Computed values

We ran r2SCAN0 on Y8Si7O28N [Cm] (remark: the magnetic order is undecided) and found that its magnetic moment per atom is 0.02 μ_B/atom.
When AlVO3 [R3c] is calculated with HSE06 hybrid DFT, the magnetic moment per atom is 0.40 μ_B/atom.
We ran r2SCAN meta-GGA on GaLi [Fd-3m] and found that its magnetic moment per atom is 0.00 μ_B/atom.
When Ga4Ti2Y [I4/mmm] is calculated with DFT (PBEsol), the magnetic moment per atom is 0.00 μ_B/atom.
When FeSn2 (iron distannide) [I4/mcm] is calculated with r2SCAN meta-GGA, the magnetic moment per atom is 0.00 μ_B/atom.
We ran r2SCANh on Hg2GeSe4 [I-4] and found that its magnetic moment per atom is 0.00 μ_B/atom.
We ran r2SCAN meta-GGA on ordered Rb1.5Na0.5MoO4 [P-3m1] and found that its magnetic moment per atom is 0.00 μ_B/atom.
We ran r2SCAN meta-GGA on SnAl3Ba [I4mm] and found that its magnetic moment per atom is 0.00 μ_B/atom.
When InCsI2 [P2_1/m] is calculated with r2SCAN+rVV10, the magnetic moment per atom is 0.00 μ_B/atom.
We ran r2SCAN meta-GGA on AlPt4Ge3 [Cm] and found that its magnetic moment per atom is 0.00 μ_B/atom.
When La3CdAlS7 [P63] is calculated with HSE06 hybrid DFT, the magnetic moment per atom is 0.00 μ_B/atom.
When Al4Ba7Ge9 [Fmm2] is calculated with r2SCAN meta-GGA, the magnetic moment per atom is 0.00 μ_B/atom.
When Na2PbO2 (sodium plumbite) [P-1] is calculated with r2SCAN+rVV10, the magnetic moment per atom is 0.00 μ_B/atom.
We ran r2SCAN meta-GGA on Np3CeO8 [Cmmm] and found that its magnetic moment per atom is 0.75 μ_B/atom.
We ran r2SCAN meta-GGA on Ag3AuGa [Pnma] and found that its magnetic moment per atom is 0.00 μ_B/atom.
When WY6O12 [R-3] is calculated with HSEsol, the magnetic moment per atom is 0.00 μ_B/atom.
When RhLa3O6 [R-3] is calculated with HSE06 hybrid DFT, the magnetic moment per atom is 0.00 μ_B/atom.
We ran HSE06 hybrid DFT on V16MnNi4Cu3O48 [C2] (remark: the magnetic order is undecided) and found that its magnetic moment per atom is 0.14 μ_B/atom.
We ran r2SCAN meta-GGA on ZnIr2Si [P4/mmm] and found that its magnetic moment per atom is 0.00 μ_B/atom.
We ran r2SCAN meta-GGA on Cu2HfSi2 [I4/mmm] and found that its magnetic moment per atom is 0.00 μ_B/atom.
When Ni31FeMo16 [Fmm2] is calculated with r2SCAN meta-GGA (remark: the magnetic order is undecided), the magnetic moment per atom is 0.00 μ_B/atom.
When SnRb3Br6 [R-3] is calculated with r2SCAN meta-GGA, the magnetic moment per atom is 0.00 μ_B/atom.
We ran r2SCAN+rVV10 on Cd31Be8TaTe40 [P1] (remark: the magnetic order is undecided) and found that its magnetic moment per atom is 0.04 μ_B/atom.
When Sr3CoC3N3 [P6_3/m] is calculated with r2SCAN+rVV10, the magnetic moment per atom is 0.00 μ_B/atom.
When Sc2Ra2O5 [Pbam] is calculated with r2SCAN meta-GGA, the magnetic moment per atom is 0.00 μ_B/atom.
We ran r2SCAN meta-GGA on B2 NiMn and found that its magnetic moment per atom is 2.40 μ_B/atom.
We ran r2SCAN meta-GGA on TiTa5C3 [C2/m] and found that its magnetic moment per atom is 0.00 μ_B/atom.
When Pt5AgS8 [F-43m] is calculated with r2SCAN meta-GGA, the magnetic moment per atom is 0.00 μ_B/atom.
When Ta2VSe6 [C2/m] is calculated with r2SCAN+rVV10, the magnetic moment per atom is 0.00 μ_B/atom.
When SnZrSe4 [P2/m] is calculated with r2SCAN+rVV10, the magnetic moment per atom is 0.00 μ_B/atom.
We ran r2SCAN meta-GGA on B2 AuGd and found that its magnetic moment per atom is 0.00 μ_B/atom.
When Mg7HgCd24Te32 [Fmm2] is calculated with HSEsol, the magnetic moment per atom is 0.00 μ_B/atom.